TiNbCN in R3m
functional: DFT-PBEsol
E_form: -1.2 eV atom⁻¹

B1 PbTe
functional: DFT (r2SCAN)
remark: doubtful: it includes the strain energy of another functional's geometry
E_form: -0.5 eV atom⁻¹
measured: formation enthalpy = -70.7 kJ/mol (298 K)

TiV₃O₈ (titanium vanadium oxide) in No. 8
functional: DFT-PBE
E_form: -2.5 eV atom⁻¹

CSi in No. 51
functional: DFT (r2SCAN)
E_form: 0.1 eV atom⁻¹
measured: CSi (phase not stated): formation enthalpy = -65.3 kJ/mol (298 K)

WMoTe4 in Cm, sheet, 1 layer
functional: MACE-MPA-0 (machine-learned potential)
remark: doubtful: it includes the strain energy of another functional's geometry
E_form: -0.2 eV atom⁻¹

SrMn₂P₂ (strontium manganese phosphide) in No. 164
functional: MACE-MPA-0 (machine-learned potential)
E_form: -0.7 eV atom⁻¹

GaAlN2 in P3m1
functional: DFT-PBEsol
E_form: -1.1 eV atom⁻¹

ScGaN₂ (scandium gallium nitride) in No. 10
functional: DFT (r2SCAN)
remark: doubtful: it includes the strain energy of another functional's geometry
E_form: -1.2 eV atom⁻¹